Calculated properties

DFT-r2SCAN predicts that TmAgSe2 (P-421m) has a net spin moment of 0.49 μB per atom.

WC predicts that CsFeF6 (R-3m) (on the lattice of CsOsF6) has a net spin moment of 0.38 μB per atom.